Within RPBE ΔSCF on r²SCAN+rVV10 geometries, a surface W atom (bonded to 10 W, and to 2 C and Ru of the adsorbate; 0.1 Å above the adsorbate-free surface's top heavy atom) beside intact adsorbed (2,4-dimethylpentadienyl)(ethylcyclopentadienyl)ruthenium on adsorbate-free W(110) (coverage 0.88 per nm²) (remark: its lab check passed, but had no case like this; partly dissociated, with a bond stretched by over 18%) is found to have a BE(W 4f7/2) relative to the Fermi edge with single-line experimental calibration of 31.36 eV and a tungsten 4f7/2 core-electron binding energy shift (ΔCEBE) from the same level in the substrate of -0.03 eV.

A W atom (bonded to 6 F, and to Ni of the surface) of intact adsorbed WF6 on bare NiAl(110) (coverage 1.08 per nm²) was studied in PBEsol ΔSCF on r²SCAN+rVV10 geometries (remark: its lab check passed, but had no case like this; partly dissociated, with a bond stretched by over 18%; may be in another magnetic state; its calibration, in a metal, may not carry over; at best metastable, as a reacted form is lower; less sure for a transition metal in a compound), where its BE(W 4f7/2) relative to the Fermi edge with single-line experimental calibration equals 33.73 eV.

A W atom (bonded to 5 Cl, and to 3 Ru of the surface) of intact adsorbed WCl5 on bare Ru(0001) (coverage 0.99 per nm²) was studied in PBEsol ΔSCF on r²SCAN+rVV10 geometries (remark: its lab check passed, but had no case like this; its calibration, in a metal, may not carry over; at best metastable, as a reacted form is lower; about the mean of a spin-split line; less sure for a transition metal in a compound), where its BE(W 4f7/2) relative to the Fermi edge with single-line experimental calibration equals 32.00 eV.

A W atom (in F5W; bonded to 5 F, and to 2 O of the surface) of reacted WF6 (split into F5W (on Hf and O) and F (on Hf)) on clean (-111)-oriented monoclinic HfO2 surface (coverage 0.76 per nm²) was studied in PBEsol ΔSCF on r²SCAN+rVV10 geometries (remark: its lab check passed, but had no case like this; its calibration, in a metal, may not carry over; other products may be lower; less sure, as electrons probably drifted into a level that the hole pulls down; functionals disagree widely; less sure for a transition metal in a compound), where its W 4f7/2 BE (vs. E_vac of the adsorbate-free surface, one-point calibration to experiment) equals 41.14 eV.